Computed values

1. AlSc<sub>2</sub>Zr in P4/mmm: WC formation enthalpy -0.25 eV/atom
2. V2GaC in P63/mmc: PBEsol+DMFT maximum long-time d-shell magnetic moment in the paramagnetic phase 0.119 Bohr magnetons, highest instantaneous on-site magnetic moment of the d electrons 1.794 Bohr magnetons, mass enhancement factor 1.213
3. SrPdH<sub>4</sub> in Immm: vdW-DF2 formation enthalpy -0.42 eV/atom
4. SrMgPdGe<sub>2</sub> in I-4m2, under +4.5% shear between [100] and [001]: HSE03 average DOS within approximately ±0.2 eV of the Fermi level 0.290 states/eV per atom, E(ε) − E(0) 6.937 meV per atom, σ<sub>shear</sub> 2.291 GPa
5. ordered Mg<sub>0.8</sub>Zn<sub>0.2</sub>O in R-3m, external pressure of 12 GPa: DD-PBE0 calculated direct gap E<sub>g</sub>,dir 7.056 eV
6. V<sub>2</sub>IrC in R3m, +1% [11-20] uniaxial strain, lateral dimensions fixed: DFT-HSE06 lowest q = 0 optical phonon frequency ν<sub>opt</sub> (minus sign if imaginary) 130.8 cm⁻¹
7. Rb<sub>2</sub>CaThO<sub>4</sub> in P2/m, under biaxial strain of +3.6% in the (010) plane: MS1 cell volume per atom 19.8 A^3/atom
8. Ca<sub>2</sub>ThS<sub>4</sub> in Cmmm, uniaxially strained by -4.5% along [001]: DFT-r2SCAN lowest q = 0 optical phonon frequency ν<sub>opt</sub> (minus sign if imaginary) 62.85 cm⁻¹, mean clamped-ion dielectric constant 4.556, direction-averaged n(0) 2.134